Compound	System	Theory	Remark	Calculated doping-induced band gap change between the host-like band edges [eV]
F-43m phase of InP with Si-for-In substitution at 6.25% of the In positions (doping level 1.2×10²¹ cm⁻³)	neutral dopants in a periodic supercell, lattice constants fixed at the undoped r2SCAN+rVV10 values, without SOC	TASK on r²SCAN geometries	the same calculation in HSE06 missed its lab check	-0.117
InAs (F-43m) with Ge replacing 3.12% of the In atoms (5.6×10²⁰ cm⁻³)	neutral dopants in a periodic supercell, lattice constants fixed at the undoped r2SCAN+rVV10 values, without SOC	HSE06 on r²SCAN geometries	this method missed its lab check	-0.158
Sn-doped Si (Fd-3m, 3.12 at.% substitutional Sn, 1.5×10²¹ cm⁻³)	periodic dopants in charge state q = 0, undoped lattice parameters from r2SCAN, w/o SOC	r²SCAN	the same calculation in HSE06 missed its lab check	-0.063
R3m InGaZnO₄ with 25% of the In atoms replaced by Ce (3.1×10²¹ cm⁻³)	Ga and Zn on separate crystal planes, periodically arranged neutral dopants, cell fixed to the undoped r2SCAN one, spin-orbit interaction omitted	HSE06 on r²SCAN geometries	this method missed its lab check; other states lie between the host-like edges	0.362